{"formula": "Pb4(BO3)2(SO4)", "sg": "P21/c", "case": "on the r2SCAN structure", "expt.": "band gap 4.03 eV (monoclinic)", "xc": "G0W0 from r2SCAN, plus r2SCAN's shift by spin-orbit coupling", "calculated band gap [eV]": 4.76}
{"formula": "KCu4AsS4", "sg": "P21", "xc": "PBE0", "calculated band gap [eV]": 3.18}